Calculated properties

HSE06 hybrid DFT predicts that B on Ga's site next to Li on Ga's site in wurtzite GaN in P63mc (charge -1, spin 1/2, about C1 symmetry, nucleus: Ga with 4 N at 1.93 to 2.01 Å, 2.01 Å from the atom with the most spin) has a ⁶⁹Ga quadrupolar coupling constant C_Q of 19.4 MHz, an EFG asymmetry parameter η of 0.23, a Voronoi atomic spin population ρ of -0.007 electrons, an atomic s spin population ρ_s (PAW sphere) of -0.005 electrons, a N_p↑ − N_p↓ in the atom's PAW sphere of -0.011 electrons and a d-projected spin magnetization within the atom's PAW sphere of 0.007 electrons.
r2SCAN meta-GGA predicts that an H atom (neighbours Ga at 1.54 Å (which has 3 O); nearest O at 2.76 and 2.77 Å) at an O vacancy holding one H (charge +1; as H on metal; the missing O was bonded to 2 Ga and 1 Zn; nearest metals Ga at 1.8 Å, Ga at 2.7 Å, Zn at 3.0 Å, Zn at 3.5 Å and Ga at 3.6 Å) in amorphous Ga-Zn oxide (Ga:Zn = 1:1) (remark: such values missed their lab check, which had only other elements; a learned potential made the glass) has a ²H quadrupole coupling C_Q (eQV_zz/h) of 0.078 MHz and an EFG asymmetry parameter η of 0.04.
DD-r2SCAN predicts that Ta on Hf's site in HfZrO4 in Pc (net spin 1 μB at charge 0 and 2 μB at charge -1) has an E(0/−1) - E_VBM of 5.42 eV and an E_CBM - E(0/−1) of 0.92 eV.
r2SCAN meta-GGA gives Cl diffusion along the Σ5 (310)[001] symmetric tilt grain boundary in fcc Rh (remark: this method missed its lab check) an energy of substitutional Cl relative to the lowest-energy Cl configuration there of 0.00 eV, an energy of the Cl–vacancy pair on the Rh lattice sites above the Cl ground-state configuration there of 0.42 eV and a relative energy of the Cl interstitial or interstitialcy, referenced to the most stable Cl state there of 0.36 eV.
PBE0-D3(BJ)//ωB97X-D3(BJ) predicts that the gas-phase dissociative electron attachment e⁻ + ScEt2(OH) → ScEt(OH) + C2H5⁻ (remark: not checked against measurements) has a thermochemical onset at 0 K of 3.08 eV.
r2SCAN+rVV10//rev-vdW-DF2 gives H loss from SiH2I2* to give SiHI2* and H* on the Si-terminated (110) facet of Mo3Si already carrying 7.4 Br adatoms per nm² (cell cross-section 1.35 nm^2) (remark: the same calculation in rev-vdW-DF2 missed its lab check on clean surfaces' barriers; the layer rearranges into a higher form than its reference, and a lower one may exist; only an estimate, as no saddle converged; it binds differently on the clean surface) a change in transition-state energy from the clean surface, with both energies relative to the gas of 2.31 eV.
r2SCAN meta-GGA gives a Si dangling bond (backed by three O) with added Br near the interface of SiO2 on Si(110) (4.3 Å into the amorphous SiO2 from interface 2) (remark: one site in one model; the site was built around H, so may be tight; a lower structure may be missing; not checked against measurements) an energy gain on capture of a free Br atom (positive if bound) without change of the charge state 0 of 3.96 eV, a binding energy relative to an isolated Br atom with the Fermi level at the Si valence band maximum (positive = bound) of 3.42 eV, a bromine binding energy referenced to the free atom for a Fermi level in the middle of the silicon band gap (positive when bound) of 3.80 eV and a dissociation energy to release a free Br atom with the Fermi level at the CBM of Si (positive if bound) of 3.96 eV.
HISS gives interstitial chlorine in amorphous indium gallium zinc oxide (In:Ga:Zn = 3:1:1) (avg. over sites) (remark: a learned potential made the glass; not checked against measurements; a lower hop is often missed; one hop doesn't show how mobile it is) a lowest Cl hopping barrier, q = -1 of 1.00 eV.